formula  symmetry  method  result
Al2GeO5  Cmcm  r2SCAN  enthalpy of formation -2.7 eV per atom
La4PTe3  R-3m  r2SCAN+rVV10  mean Bader atomic volume of lanthanum 24.2 Å³; mean Bader atomic volume of phosphorus 33.6 Å³; mean Bader atomic volume of tellurium 42.2 Å³
LaAu3In4  P4/mmm  r2SCAN  minimum Au–Au interatomic distance 2.67 Å; minimum Au–In interatomic distance 2.79 Å; minimum La–Au interatomic distance 3.47 Å
C2H2Cu3I2N3  P2/c  r2SCAN+rVV10  hole effective mass along the b axis 0.48 m0; valence-band hole effective mass at an angle of 2° to a 40 m0